We ran harmonic transition-state theory on RPBE//rev-vdW-DF2 on the acac* → CH$_{3}$CCHC(CH$_{3}$)O* + O* step on the Al/Ni-terminated (110) facet of NiAl (acac: acetylacetonate) and found that its decadic logarithm of the forward rate coefficient in s⁻¹ at 200 °C is -1.3, its decadic logarithm of the forward rate coefficient in s⁻¹ at 300 °C is 0.9, its decadic logarithm of the forward rate coefficient in s⁻¹ at 400 °C is 2.5 and its log10 of the backward rate constant in site⁻¹ s⁻¹ at 300 °C and unit coverages is 8.8. When substitutional Si on the Rh sublattice paired with a single Rh vacancy in orthorhombic RhSi (rhodium monosilicide) [Pnma, #62] is calculated with PBEsol + transition-state theory with r2SCAN vibrations (remark: the same calculation in r2SCAN missed its lab check on diffusion in compounds; a lower path may exist), the log10 of the defect diffusion coefficient along the c axis in cm²/s at 300 °C is -26.4. When a single N atom adsorbed on Ni(111) is calculated with r2SCAN+rVV10 (remark: not checked against measurements), the E$_{ad}$, free-atom reference (negative for exothermic adsorption) is -5.101 eV. When the reaction aniline → NHPh* + H* (by N-H scission) on amorphous Al$_{2}$O$_{3}$ with 7.2 OH/nm² (surface cell area 1.11 nm², p = 10 Pa) is calculated with transition-state theory on optB88-vdW//r2SCAN+rVV10 (remark: r2SCAN+rVV10 missed its lab check on sticking probabilities; one patch of a glass that a learned potential made; other bonds change too; the product can fall back, so it assumes a further step that takes 1 s; the slab has a lower form; with estimated vibrations), the log10(net TOF / s⁻¹) at 150 °C, without competing reactions is -7.9, the log10(net TOF / s⁻¹) at 250 °C, without competing reactions is -7.0, the log10(net TOF / s⁻¹) at 350 °C, without competing reactions is -8.0 and the log10(net TOF / s⁻¹) at 450 °C, without competing reactions is -8.9. When tetragonal trinickel phosphide is calculated with r2SCAN+rVV10//rev-vdW-DF2 (remark: not checked against measurements), the heat of formation (from solid Ni and black phosphorus) is -0.45 eV atom⁻¹. We ran LAK on r2SCAN geometries on an O atom (neighbours Zn at 1.84 Å (which has 4 O), Ga at 1.92 Å (4 O), In at 2.08 Å (5 O); 3.6 Å from the defect) at interstitial H (charge -1; as H on metal; nearest metals Ga at 1.7 Å, In at 2.0 Å, In at 2.4 Å, In at 3.2 Å and Ga at 3.4 Å) in a-InGaZnO$_{4}$ at a low density of 4.75 g/cm³ (remark: such values missed their lab check; a learned potential made the glass; usually not the lowest form at this charge) and found that its ¹⁷O quadrupolar coupling constant C_Q is 3.43 MHz and its asymmetry η$_{Q}$ of the quadrupole coupling tensor is 0.22. We ran harmonic transition-state theory on r2SCAN+rVV10//rev-vdW-DF2 on the loss of one H atom from adsorbed AlH(CH$_{2}$CHCH$_{2}$) to the Al/Ir-terminated IrAl(110) surface, leaving Al(CH$_{2}$CHCH$_{2}$)* and H* (remark: the same calculation in rev-vdW-DF2 missed its lab check on barriers) and found that its decadic logarithm of the forward rate coefficient in s⁻¹ at 200 °C is 11.5, its decadic logarithm of the forward rate coefficient in s⁻¹ at 300 °C is 11.8, its decadic logarithm of the forward rate coefficient in s⁻¹ at 400 °C is 12.0 and its log10 of the backward rate constant in site⁻¹ s⁻¹ at 300 °C and unit coverages is 10.2. We ran ωB97X-D3(BJ) on gaseous Si(CH2SiMe3)F3⁺ (doublet, cation of: trifluoro(trimethylsilylmethyl)silane) and found that its Hirshfeld N$_{α}$ − N$_{β}$ for each F atom is 0.00. We ran r2SCAN+rVV10 on NaCl-type Ga$_{0.75}$Sc$_{0.25}$N with Al substituting 16.7% of the cations (0 GPa, Ga$_{28}$Sc$_{12}$Al$_{8}$N$_{48}$ quasirandom supercell, single configuration) (remark: this method missed its lab check) and found that its energy relative to the wurtzite-type (B4) structure is 411.7 meV per formula unit. When the hydrolysis of Si(OSiH$_{3}$)$_{2}$(NH$_{2}$)-NHSiH$_{3}$ (a SiON cluster model) at the Si-N bond by liquid water (extra explicit H2O: 3, medium: pure water, mechanism: associative) is calculated with LC-ωPBE-D3(BJ)/SMD//B3LYP-D4 (remark: this method missed its lab check), the G(reactant complex) − G(separated reactants) at 25 °C is 17.3 kJ/mol, the relative Gibbs free energy of TS1 (Si-O bond forming and 3 H transfers, 25 °C, separated reactants set to zero) is 82.6 kJ/mol, the ΔG for forming the first intermediate, an adduct, from the separate reactants at 25 °C is -5.6 kJ/mol, the free energy of the second transition state (2 hydrogen transfers) with respect to the isolated reactants at 25 °C is 40.8 kJ/mol, the Gibbs free energy change from the separated reactants to the second intermediate, an adduct, at 25 °C is 11.4 kJ/mol and the relative free energy of the product complex (PC) at 25 °C, with the sum of the isolated reactants set to zero is -30.6 kJ/mol. When CCCC(a) → CCC(a) + C(a), RuAl(100), Al termination is calculated with rev-vdW-DF2, the r‡(C–C), breaking bond is 2.48 Å, the transition-state imaginary-mode wavenumber with immobile slab atoms, sign dropped is 27 1/cm, the net Bader charge of the adsorbate at the transition state is -4.25 e and the zero-point energy contribution to the forward activation barrier is -0.04 eV. When a C atom (in a molecule with no bond to the surface; bonded to H, C and N; one of 2 alike) of intact adsorbed imidazole on amorphous SiO2 with 4.1 OH per nm² (coverage 0.69 per nm²) is calculated with HSE06 ΔSCF on r2SCAN+rVV10 geometries (remark: its lab check passed, but had no case like this; one small patch, and a learned potential made the glass; the surface is metastable, as it has a lower form), the C 1s binding energy (referenced to the vacuum level of the adsorbate-free surface, calibrated to one measured line) is 290.81 eV. We ran r2SCAN on an O atom (bonded to 3 In and 1 Ga; 2.88 Å from the defect) at interstitial H (charge -1; as a hydroxyl; nearest metals Ga at 2.3 Å, Ga at 2.4 Å, Ga at 2.5 Å, In at 2.5 Å and In at 2.8 Å) in amorphous multicomponent oxide with In, Ga and Zn cations in a mole ratio of 2:3:1 (remark: such values missed their lab check; a learned potential made the glass; it may ionize in a larger cell; metals trap two of the electrons, and in HSE06 such forms are almost never as stable as charge +1; the sign means little, as η is near 1) and found that its ¹⁷O quadrupolar coupling constant C_Q is -2.88 MHz and its asymmetry η$_{Q}$ of the quadrupole coupling tensor is 0.99. We ran ωB97M-V//ωB97X-D3(BJ) on the abstraction reaction RhH(CO)$_{4}$ + CH$_{3}$ → Rh(CO)$_{4}$ + CH$_{4}$ in the gas phase (remark: this method missed its lab check on transition metals' reaction enthalpies) and found that its enthalpy of reaction at 298 K is -150.7 kJ/mol, its ΔG of reaction at 100 °C and 1 bar is -149.2 kJ/mol, its ΔG of reaction at 200 °C and 1 bar is -148.4 kJ/mol, its ΔG of reaction at 300 °C and 1 bar is -147.2 kJ/mol and its ΔG of reaction at 400 °C and 1 bar is -145.9 kJ/mol. We ran r2SCAN+rVV10//rev-vdW-DF2 on the reaction H2* + O* → OH* + H* on Si-terminated hexagonal MoSi2(10-11) (remark: not checked against measurements) and found that its Δ$_{r}$E for separately adsorbed species is -0.75 eV. When orthorhombic LiBaGe$_{2}$ [Pnma, #62] (r2SCAN-optimized geometry with lattice parameters b < a < c) is calculated with r2SCAN, the Fermi velocity averaged over the Fermi surface is 6.58 ×10⁵ m/s. We ran r2SCAN+rVV10 on a free-standing (110)-cut slab of CaF₂-type CeO$_{2}$ (Fm-3m) containing 8 cation planes (after adsorption of 4 H$_{2}$O per 42 Å² on each of the two surfaces) (remark: not checked against measurements; sensitive to the arrangement of H) and found that its magnitude of the vacuum potential step across the slab is 0.00 eV and its IP − IP_bare (each from the bulk valence band edge and averaged over both faces) is 1.16 eV. When wurtzite AlN alloyed with In at 8.33% of the cation sites ((0001) film, in-plane biaxial strain -2%, a single quasi-random Al$_{44}$In$_{4}$N$_{48}$ configuration) is calculated with r2SCAN+rVV10 (remark: not checked against measurements), the basal-plane static dielectric constant at fixed strain is 7.76 and the low-frequency dielectric constant for E ∥ c, clamped cell is 9.12. When the gas-phase dissociation AlMe3 → AlMe2 + CH3 is calculated with CCSD(T)//ωB97X-D3(BJ) (remark: not checked against measurements), the D_0 is 3.54 eV. We ran PBEsol ΔSCF on r2SCAN+rVV10 geometries on a surface Ru atom (bonded to H and 9 Ru, and to N of the adsorbate; level with the adsorbate-free surface's top heavy atom) beside reacted Co(CO)3(NO) (turned into C3HCoNO4 (with H from the slab, on H and Ru)) on Ru(0001), with a full layer of H in fcc hollows (coverage 0.99 per nm²) (remark: its lab check passed, but had no case like this; other products may be lower) and found that its Ru 3d5/2 core-electron binding energy (CEBE) from E$_{F}$ on a scale anchored to one measured line is 280.00 eV and its Ru 3d5/2 BE shift from the substrate signal is 0.00 eV. We ran ωB97M-V//ωB97X-D3(BJ) on an intermediate in the gas-phase exchange of ligands between Al(CH$_{3}$)$_{2}$Cl and Zn(C$_{2}$H$_{5}$)$_{2}$ to give Al(C$_{2}$H$_{5}$)(CH$_{3}$)$_{2}$ and Zn(C$_{2}$H$_{5}$)Cl (spin singlet, original and newly formed bonds coexisting) (remark: not checked against measurements) and found that its H − H(separated reactants) at 298 K is -64.5 kJ/mol. We ran r2SCAN+rVV10//rev-vdW-DF2 on H$_{2}$* → 2 H* on Al/Rh-terminated RhAl(110) (remark: not checked against measurements) and found that its Δ$_{r}$E for separately adsorbed species is -0.49 eV. When the MoBr(CO)⁺ + CO + 2e⁻ channel in electron ionization of gas-phase MoBr(CO)$_{2}$ is calculated with ωB97M-V//ωB97X-D3(BJ) (remark: not checked against measurements; a ground state's spin is unsure), the thermodynamic threshold (T = 0 K) is 9.05 eV. We ran r2SCAN+rVV10 on the S vacancy in free-standing monolayer 2H-MoS$_{2}$ under 2% biaxial tensile strain and found that its stable charge state at midgap Fermi level is 0.00 e. When the reaction H2* + I* → HI* + H* on Si-terminated TaSi2(10-12) is calculated with RPBE//rev-vdW-DF2 (remark: not checked against measurements; the surface itself rearranges), the Δ$_{r}$E for separately adsorbed species is 0.81 eV. We ran r2SCAN+rVV10 on the reaction Si-CH3 + HBr → Si-Br + CH4 of one molecule with one Si-CH3 bond in hydrogenated amorphous silicon carbonitride (SiCN:H) with 39% H (modelled as Si36N22C28H54) (at one 1.86 Å bond picked as typical, with the attacked Si bonded to 2 N and 2 C, and the leaving C to 3 H and 1 Si at angles of 110°, 110° and 113° to the bond, at the transition state) (remark: the glass is a bond-switching model; the highest of 2 saddles) and found that its net Bader charge of the silicon atom under attack is 2.93 e, its Bader charge on the leaving C atom is -0.68 e, its q$_{Bader}$(Br of the molecule) is -0.65 e and its AIM charge on the hydrogen atom being transferred is 0.28 e. When V_O defect in a stack of a-SiO$_{2}$ sandwiched between TiN(001) electrodes, with added O at an areal density of 1.7 nm⁻² (in amorphous SiO$_{2}$, 10.1 Å from the outermost electrode layer at interface 1, site with 2 Si nearest neighbours, areal density 8.6×10¹³ cm⁻²) is calculated with r2SCAN (remark: one site in one model), the q at E$_{F}$ of the electrode is 0.00 e, the defect-induced gain in Bader electrons of the electrode is 0.00 and the d$_{min}$(Si–Si) across the vacancy is 2.60 Å. When the reaction Ge2H6(g) → GeH3* + GeH3* (dissociative adsorption; GeH3 goes to the Si rest atom and GeH3 to the Si adatom) at an adatom and the nearest rest atom (bare Si and bare Si) on clean Si(111)-(2×2) adatom reconstruction (surface supercell of 1.54 nm²) is calculated with transition-state theory on r2SCAN+rVV10 (remark: this method missed its lab check on barriers), the log10(rate/s⁻¹) per free site from the gas at 1 Torr, 400 °C is 0.4, the log10(rate/s⁻¹) per free site from the gas at 1 Torr, 600 °C is 0.8, the log10(rate/s⁻¹) per free site from the gas at 1 Torr, 800 °C is 1.1, the log10(rate/s⁻¹) per free site from the gas at 1 Torr, 1000 °C is 1.3, the log10(k/s⁻¹) from the adsorbed state at 400 °C is 8.2 and the log10(k/s⁻¹) from the adsorbed state at 600 °C is 9.1. We ran r2SCAN on wurtzite AlN with Ca on 4.17% of the cation sites and V on 2.08% of the cation sites (stress-free, one quasi-random Al45Ca2VN48 cell, uniform polarization reversal through the layered hexagonal structure) (remark: not checked against measurements) and found that its polarisation switching barrier is 215.7 meV per formula unit, its E$_{reversed}$ − E$_{initial}$ (dopants fixed in place) is 0.7 meV per formula unit and its spontaneous polarization P$_{s}$ (half the switched charge along c) is 131.7 μC/cm². We ran r2SCAN ΔSCF on r2SCAN+rVV10 geometries on a Ta atom (in C10H31N5Ta; bonded to 5 N, and to O of the surface) of reacted Ta(NMe2)5 (turned into C10H31N5Ta (with H from the slab, on Hf and O)) on hydroxylated monoclinic HfO2(-111), with 2.3 terminal OH and 2.3 bridging OH per nm² (coverage 0.76 per nm²) (remark: its lab check passed, but had no case like this; its calibration, in a metal, may not carry over; other products may be lower; less sure for a transition metal in a compound) and found that its Ta 4f7/2 binding energy (referenced to the vacuum level of the adsorbate-free surface, calibrated to one measured line) is 29.54 eV. We ran transition-state theory on optB88-vdW//r2SCAN+rVV10 on RuO4 adsorbed on a full inhibitor layer of 1-hexyne (bound by BuCCH → C6H9* + ½ H2; 6.1 per nm²) on clean Cu(111) surface (surface cell area 1.48 nm², p = 10 Pa) (remark: not checked against measurements; each molecule is taken to wait as the bound ion; it binds more strongly between the inhibitors; the adsorbed precursor is ionized, so this holds only at about one per cell; with estimated vibrations) and found that its log10 θ$_{eq}$ of the intact molecule at 250 °C, neglecting reactions is -2.1. We ran B2GP-PLYP-D3(BJ)//ωB97X-D3(BJ) on the GaH(OH)⁺ + OH + 2e⁻ channel in electron ionization of gas-phase GaH(OH)$_{2}$ (remark: not checked against measurements) and found that its thermodynamic threshold (T = 0 K) is 11.72 eV.